First-principles data

r2SCAN+rVV10 predicts that TlFr5Cl6 (space group #12) has a Vzz(Tl) of 1.11 ×10²¹ V/m² and a quadrupole asymmetry parameter for thallium of 0.18.

HSE06 hybrid DFT predicts that VTl2Cl4 (space group #139) has a calculated band gap of 3.39 eV.

r2SCAN meta-GGA predicts that IrCoZr2Sb2 (space group #6) has a ratio of bulk to shear moduli (K/G) of 1.92, a speed of longitudinal sound waves of 5.24 km s⁻¹, a shear-wave speed cs of 2.90 km s⁻¹, a mean acoustic wave velocity of 3.23 km s⁻¹, a ΘD of 355 K and a minimum lattice contribution to the thermal conductivity of 0.84 W/m·K.

r2SCAN meta-GGA predicts that Bi2MnPtO8 (space group Cmmm) has a Mn-projected spin moment magnitude from a calculation with spin-orbit coupling of 2.96 Bohr magnetons.

r2SCAN meta-GGA gives GaTh2 (space group #140) a Vzz(Th) of -46.5 ×10²¹ V/m², a quadrupole asymmetry parameter for thorium of 0.19, an abs(CQ) for Th of 3500 MHz, a highest zero-field quadrupole resonance frequency of the Th nuclei of 1042 MHz, a Vzz(Ga) of 6.47 ×10²¹ V/m² and a quadrupole asymmetry parameter for gallium of 0.00.

r2SCAN+rVV10 gives NaTlCaBr4 (space group Imma) a Vzz(Na) of -0.64 ×10²¹ V/m², a quadrupole asymmetry parameter for sodium of 0.85, an abs(CQ) for Na of 1.61 MHz, a highest zero-field quadrupole resonance frequency of the Na nuclei of 0.900 MHz, a Vzz(Tl) of 3.03 ×10²¹ V/m² and a quadrupole asymmetry parameter for thallium of 0.48.

r2SCAN meta-GGA gives AlRhCa (space group #57) a Rh 4d orbital occupancy per atom of 8.7, a Rh 4d-band center vs. EF (occupied states) of -2.37 eV, an Al 3p orbital occupancy per atom of 2.3 and an Al 3p-band center vs. EF (occupied states) of -2.93 eV.

r2SCAN meta-GGA predicts that Sn4In2Mg3 (space group #12) has a bare conduction-electron plasma energy Ep of 6.60 eV, a lowest principal unscreened plasma frequency of 6.45 eV, an energy of the lowest plasmon mode of 12.48 eV, a plasmonic FOM (−Re ε/Im ε) at 633 nm of 1.2, a total solar absorptance of an opaque surface of 17 % and a visible light transmittance of a 10 nm film of 11 %.

r2SCAN+rVV10 predicts that AgSbTe (space group C2/m) has a density of states at the Fermi level of 0.21 per eV per atom.

r2SCAN meta-GGA predicts that RuNiGe (space group #8) has a formation enthalpy of -0.14 eV per atom.

r2SCAN meta-GGA predicts that Ba2TlO3Br (space group #129) has a Br 4p orbital occupancy per atom of 5.7, a band center ε_4p − E_VBM of occupied Br states of -2.56 eV, an O 2p orbital occupancy per atom of 5.2 and a band center ε_2p − E_VBM of occupied O states of -1.89 eV.

r2SCAN meta-GGA gives Au2PtCa (space group #123) a bare plasma frequency ωpl of 4.94 eV, a √⟨v_F²⟩ of 10.0 ×10⁵ m/s, a ρλ of 21.2 ×10⁻¹⁶ Ω m², a lowest Drude plasma frequency of 4.28 eV, a plasma frequency along the direction where it is highest of 5.23 eV and a ρ0λ along the best axis of 18.9 ×10⁻¹⁶ Ω m².

r2SCAN+rVV10 predicts that C18H13Br3N2O (space group #2) has an E(VB) − E(VB−1) of 0.00 eV.

r2SCAN meta-GGA gives ordered In0.75Ga0.25 (space group #44) an average partial charge on indium by Bader partitioning of 0.05 e and an average partial charge on gallium by Bader partitioning of -0.16 e.

r2SCAN shifted to the HSE06 gap + SOC predicts that AgLuTe2 (space group #164) has a long-wavelength refractive index of 3.23, a clamped-ion dielectric permittivity ε(∞) of 10.4, an index of refraction n for 589 nm light of 4.12, a long-wavelength refractive-index anisotropy of 0.056, a birefringence Δn at 589 nm of 0.325 and an E_onset (direct absorption, α = 1/μm) of 1.85 eV.

r2SCAN+U gives Ga4Mn2O9 (space group #15) a formation enthalpy of -2.07 eV per atom.